Computed values

4H-silicon carbide [P63mc], Mn replacing Si (site 2 of 2), 1 in 16 | DD-r²SCANH | theoretical max. energy gap near EF 0.439 eV | theoretical energy gap between occupied and unoccupied states 0.218 eV | total spin magnetic moment of the cell 3 Bohr magnetons | largest local spin magnetic moment μ_spin 3.337 Bohr magnetons; vs measured: undoped SiC (4H, P63mc): band gap 3.2 eV (298 K)
HfAt4 [P-1], neutral At vacancy (1-fold site), 30-atom cell | HISS | theoretical max. energy gap near EF 1.565 eV | theoretical energy gap between occupied and unoccupied states 1.565 eV | total spin magnetic moment of the cell 1 Bohr magnetons | largest local spin magnetic moment μ_spin 0.349 Bohr magnetons
NbRuGe [P-6m2], neutral Ru vacancy, 36-atom cell | hybrid DFT (HSE06) | density of states within about 0.4 eV of the Fermi energy 0.425 states/eV per atom
Au2BrI, S replacing I in a sheet, 1 in 9 | DFT (r2SCAN) | total spin magnetic moment of the cell 1 Bohr magnetons | largest local spin magnetic moment μ_spin 0.470 Bohr magnetons
TaWSiC3 [Cm] | DFT (r2SCAN) | ΘD (elastic) 466.2 K
Ba2AuIn4Ge3 [P-4m2], Hg replacing In (site 3 of 3), 25% Hg | DFT (r2SCAN) | density of states within about 0.4 eV of the Fermi energy 0.386 states/eV per atom
Fe5PtPdNi3 [P4mm], (110)-oriented surface, 5.5 Å film | DFT (r2SCAN) | magnetization M 1.81 μ_B/atom
Fe5Co4Ge [C2/m], (100) surface, 11.5 Å film | PET-OMat-S (machine-learned potential) | surface energy σ 2.74 J m⁻²
Y6ZnTe2 [P-62m] | optB88-vdW | density of states within about 0.4 eV of the Fermi energy 1.280 states/eV per atom
Sr2NiCu [P63/mmc] | hybrid DFT (HSE06) | theoretical energy band gap 0.00 eV
Ga3N2P [Imm2], (100) surface, 8.5 Å film | DFT (PBEsol) | surface energy σ 1.06 J m⁻²
Li4Ba3Bi4 [C2/m], Sb replacing Bi (6-fold site), 1 in 12 | r²SCAN+SOC | density of states within about 0.4 eV of the Fermi energy 0.139 states/eV per atom
V3Ga2 [P4/mbm], (100)-oriented surface, 13.0 Å film | DFT (PBEsol) | work function φ 4.46 eV
Mg2RhAu [P4/mmm], neutral Mg-on-Rh antisite, 32-atom cell, from the pure elements | hybrid DFT (HSE06) (remark: doubtful: it includes the strain energy of another functional's geometry) | formation enthalpy 1.70 eV
In6Ga2As7Sb [Cm], Ge replacing In (site 2 of 6), 1 in 18 | MACE-MPA-0 (machine-learned potential) | ΔE_sub 0.96 eV
zinc-blende GaN [F-43m] | LDA (VWN) | theoretical max. energy gap near EF 1.778 eV | theoretical energy gap between occupied and unoccupied states 1.778 eV; vs measured: band gap 3.27 eV (zinc-blende, approximate value)